Simulation summary

formula; system; theory; remark; result
Mo_2 cluster on the clean TiN(100) surface; putative global minimum, unreacted with the surface; DFT (PBEsol); the same calculation in r2SCAN+rVV10 missed its lab check; "binding energy per atom against isolated adatoms (positive if bound) 1.42 eV; energy to detach one atom as an isolated adatom 2.85 eV; energy per atom relative to the bulk metal 2.80 eV; binding energy per atom against free atoms (positive if bound) 4.32 eV"
Ni_3/hydroxylated α-Al₂O₃(0001) with 15.3 μ-OH per nm²; putative global minimum, unreacted with the surface; DFT (PBEsol); the same calculation in r2SCAN+rVV10 missed its lab check; "binding energy per atom against isolated adatoms (positive if bound) 1.25 eV; energy per atom relative to the bulk metal 2.72 eV; binding energy per atom against free atoms (positive if bound) 2.74 eV"
Ir2 on S-deficient monolayer MoS₂ (freestanding, one S vacancy per 16 top S sites); putative global minimum, unreacted with the surface; r2SCAN+rVV10; "this method missed its lab check; each separated part has a vacancy of its own"; "binding energy per atom against isolated adatoms (positive if bound) -0.41 eV; energy to detach one atom as an isolated adatom -0.83 eV"
Ag 2-atom cluster on dimerized Si(100)-(2×1) carrying a single H on every dimer atom; putative global minimum, unreacted with the surface; DFT (PBEsol); the same calculation in r2SCAN+rVV10 missed its lab check; "binding energy per atom against isolated adatoms (positive if bound) 0.25 eV; energy to detach one atom as an isolated adatom 0.50 eV; energy per atom relative to the bulk metal 1.33 eV; binding energy per atom against free atoms (positive if bound) 1.75 eV"
a 2-atom W cluster on α-cristobalite SiO2(101) with 4.9 single silanols per nm²; lowest form found, unreacted with the surface; r2SCAN+rVV10; "this method missed its lab check; rests on an intact structure that is metastable against reacting with the surface"; "binding energy per atom against isolated adatoms (positive if bound) 2.30 eV; energy to detach one atom as an isolated adatom 4.60 eV; energy per atom relative to the bulk metal 5.81 eV; binding energy per atom against free atoms (positive if bound) 2.54 eV"
Rh_6 cluster on the clean GaN(10-10) surface; putative global minimum, unreacted with the surface; rev-vdW-DF2; "the same calculation in r2SCAN+rVV10 missed its lab check; a larger cell may hold a lower, longer shape; the flat form isn't level"; "binding energy per atom against isolated adatoms (positive if bound) 1.22 eV; energy to detach one atom as an isolated adatom 1.64 eV; energy per atom relative to the bulk metal 1.47 eV; binding energy per atom against free atoms (positive if bound) 4.64 eV; energy to split into adsorbed clusters of 4 and 2 atoms 1.70 eV; energy to split into adsorbed clusters of 3 and 3 atoms 1.74 eV"
cluster of 3 Ni atoms on the clean (100) surface of distorted cubic TaN; putative global minimum, unreacted with the surface; r2SCAN+rVV10; "this method missed its lab check; the slab's magnetism may be an artefact; a soft, vacancy-free slab, unlike the real crystal"; "binding energy per atom against isolated adatoms (positive if bound) 0.57 eV; energy to detach one atom as an isolated adatom 0.70 eV; energy per atom relative to the bulk metal 1.11 eV; binding energy per atom against free atoms (positive if bound) 3.74 eV"
Bi_6/W₂N(001), tetragonal β-Mo₂N prototype, unterminated; putative global minimum, unreacted with the surface; r2SCAN+rVV10; "this method missed its lab check; a larger cell may hold a lower, longer shape; the program warned about an electronic state; the slab's magnetism may be an artefact; the surface is metastable, as it has a lower form"; "binding energy per atom against isolated adatoms (positive if bound) -0.48 eV; energy to detach one atom as an isolated adatom -0.33 eV; binding energy per atom against free atoms (positive if bound) 4.10 eV; energy to split into adsorbed clusters of 3 and 3 atoms 0.59 eV"
a 5-atom Ag cluster on Ru(0001), with a full layer of H in fcc hollows; lowest form found, unreacted with the surface; r2SCAN+rVV10; this method missed its lab check; "binding energy per atom against isolated adatoms (positive if bound) 0.40 eV; energy to detach one atom as an isolated adatom 0.44 eV; energy per atom relative to the bulk metal 0.77 eV; binding energy per atom against free atoms (positive if bound) 2.40 eV; energy to split into adsorbed clusters of 3 and 2 atoms 0.88 eV"
a 3-atom Co cluster on Cu(100); lowest form found, unreacted with the surface; r2SCAN+rVV10; this method missed its lab check; "binding energy per atom against isolated adatoms (positive if bound) 0.33 eV; energy to detach one atom as an isolated adatom 0.56 eV; binding energy per atom against free atoms (positive if bound) 3.74 eV"